Calculated properties

Task: estimate the r2SCAN + spin-orbit coupling result for positive charge carriers (holes) in antifluorite Na<sub>2</sub>S.
Answer: maximum S²σ/τ at room temperature 33 ×10¹⁰ W/(m K² s), maximum S²σ/τ at 600 K 63 ×10¹⁰ W/(m K² s) and maximum S²σ/τ at 900 K 75 ×10¹⁰ W/(m K² s)